First-principles data

Compound  Space group  System  Functional  Remark  Tr(Δρ_0)/(3c) (c → 0) [μΩ cm per at.%]
yttrium monosilicide  #63  silicon vacancy neighboring the oxygen interstitial  LAK + defect scattering theory  not checked against measurements  83.7
Al3Zr4  #191  C at a vacancy of Al near Al on Zr's site, replacing one 2d Zr atom  RPBE + defect scattering theory  not checked against measurements; another form may be the real one  38.0
Mo3Al8  #12  aluminum vacancy neighboring the carbon interstitial, vacancy on the 4i Al site whose nearest neighbor is Al at 2.68 Å, cell with β = 101°  RPBE + defect scattering theory  not checked against measurements; only the initial slope, as a whole at.% may add far less; may not be converged with the cell's size; it's magnetic in only some functionals  4940